Formula  Symmetry  System  Method  Remark  Result
amorphous In-Ga-Zn oxide (In:Ga:Zn = 5:1:3)  -  O atom (bonded to 3 In and 1 Zn; 3.24 Å from the defect) at an O vacancy holding one H (charge +1; as H on metal; the missing O was bonded to 3 In and 1 Zn; nearest metals Zn at 1.8 Å, In at 2.2 Å, In at 2.3 Å, In at 2.5 Å and In at 3.6 Å)  r2SCAN meta-GGA  not checked against measurements; a learned potential made the glass; without the cell's charged background, about 0.2 eV higher per unit of positive charge; with the core hole its sign may differ  initial-state O 1s core-level shift (CLS) from the mean O binding energy in the defect-free film 0.03 eV; O 1s binding energy shift in the initial-state approximation, relative to the same atom without the defect 0.06 eV
Pt$_{2}$LuB  #180  at the r2SCAN equilibrium geometry  HSE06 hybrid DFT  -  G/A (ballistic) across (0001) 0.121 ×10¹⁵ S/m²; G/A (ballistic) across (10$\bar{1}$0) 0.113 ×10¹⁵ S/m²; G/A (ballistic) across (11$\bar{2}$0) 0.111 ×10¹⁵ S/m²; G/A (ballistic) across (10$\bar{1}$1) 0.121 ×10¹⁵ S/m²
SiCH3 adsorbed on Si-terminated PtSi(011) (axes b < a < c)  -  -  RPBE//rev-vdW-DF2  the same calculation in rev-vdW-DF2 missed its lab check  formation energy (gas-phase references: CH$_{4}$, SiH$_{4}$, H$_{2}$) 0.36 eV
wurtzite AlN with In on 16.7% of the cation sites and Gd on 16.7% of the cation sites  -  stress-free, one quasi-random Al32In8Gd8N48 cell  r2SCAN+rVV10  -  mean BEC of N perpendicular to c -2.72 e; mean Z*$_{zz}$ of N (z ∥ c) -2.86 e
SiIOCH$_{3}$* → SiOCH$_{3}$* + I* on the Si-terminated NbSi$_{2}$(10$\bar{1}$2) surface  -  -  r2SCAN+rVV10//rev-vdW-DF2  not checked against measurements; the surface itself rearranges  Δ$_{r}$E for separately adsorbed species -0.98 eV
bare Mo(110) versus β-Si$_{3}$N$_{4}$(0001) with 6.0 OH and 6.0 NH per nm²  -  initial uptake of MoCl5 after the inhibitor acetylacetone (enol) (100 Pa; a layer with a one-molecule gap in each cell wherever it stays), precursor pressure at the surface 10 Pa  transition-state theory on optB88-vdW//r2SCAN+rVV10 (no better than guessing on published processes)  r2SCAN+rVV10 missed its lab check on sticking probabilities; first steps on ideal surfaces, not a film's selectivity; the limits are for a further step that takes 1 s or no time; the slab has a lower form; this approach missed its lab check on selectivity; uptake on Mo(110) may be too high; uptake on hydroxylated Si3N4 may be too high  lower bound on log10 of the Mo(110):hydroxylated Si$_{3}$N$_{4}$ uptake-rate ratio at 250 °C 0.0; log₁₀ of uptake rate on Mo(110) over hydroxylated Si$_{3}$N$_{4}$ (upper limit, 250 °C) 4.1
alpha-Al$_{2}$O$_{3}$  #167  P$_\text{Al}$, total magnetic moment 1 μB for q = -1 and 0 μB for q = -2  DD-r2SCAN  -  generalised configuration coordinate offset ΔQ between the -1 and -2 charge states 3.75 amu^½ Å; ΔR$_{max}$ between charge states -1 and -2 0.53 angstrom
H$_{2}$S/diamond(100)-(2×1) with one H on every dimer atom  -  molecularly adsorbed at 0.99 per nm²  HSE06-D3//r2SCAN+rVV10  not checked against measurements  adsorption energy, negative when adsorption is favourable -0.18 eV
alpha-quartz SiO2  P3221  C on Si's site, charge -1, spin 1/2, about C1 symmetry, nucleus: O with 1 C at 1.33 Å and 1 Si at 1.60 Å, 1.33 Å from the atom with the most spin  HSE06 hybrid DFT  this charge is never the stable one  local p-channel spin population (PAW-sphere projection) 0.045 electrons
reaction HF* → F* + H* on Al-terminated θ-CuAl2(001) precovered with 10.9 F per nm²  -  slab cell with a surface area of 1.46 nm²  RPBE//rev-vdW-DF2  the surface itself rearranges; the layer has a lower arrangement that the search missed; the barrier may be too high, as the path starts above the reactants' lowest state; counts from the reactant's rearranged layer; the top may be too high, as its layer is in a higher form than the reactant's; the search may have missed a lower arrangement of the layer; may include a further rebuilding of the surface; the saddle is mainly another motion than the bond's breaking  reverse activation energy relative to the separately adsorbed products 2.49 eV
charge-compensated Al-doped tetragonal ZrO$_{2}$ (P42/nmc) with Al on 6.25% of cation sites and vacancies on 1.56% of O sites  -  fully relaxed, single Zr$_{30}$Al$_{2}$O$_{63}$ SQS  r2SCAN meta-GGA  the same calculation in r2SCAN+rVV10 missed its lab check  ΔE relative to the polar Pca2_1 phase 1.7 meV per formula unit
rutile GeO$_{2}$  #136  V$_\text{O}$, lowest-energy configuration for each charge state  r2SCAN meta-GGA  not checked against measurements  relaxation volume of the defect with charge 0 2.2 Å3; slope of the defect formation energy versus biaxial strain in the (001) plane (tensile positive) for charge state 0 -122 meV/%; dE_f/dε (uniaxial stress ∥ [100], tensile ε > 0, q = 0) -32 meV/%